DFT results

[PBE0-D3(BJ)/SMD//B3LYP-D4] F⁻-induced Si–Si bond scission in the silicon model cluster SiF₃–SiH₂F in water, 1 M etchant, 3 more waters treated explicitly, associative channel (remark: this method missed its lab check): ΔG for forming the first intermediate, an adduct, from the separate reactants at 25 °C = -29.2 kJ mol⁻¹, G(TS2) − ΣG(isolated reactants) for the Si–O bond-forming step at 25 °C = -13.8 kJ mol⁻¹, Gibbs free energy of the second intermediate (adduct) relative to the separated reactants at 25 °C = -19.5 kJ mol⁻¹, G(Int3) − G(separated reactants) at 25 °C (Int3: bond cleaved, new group on the centre) = 16.0 kJ mol⁻¹, fourth transition-state free energy with respect to infinitely separated reactants (2 hydrogen transfers, 25 °C) = 24.1 kJ mol⁻¹, Gibbs free energy change from the separated reactants to the product complex at 25 °C = -132.4 kJ mol⁻¹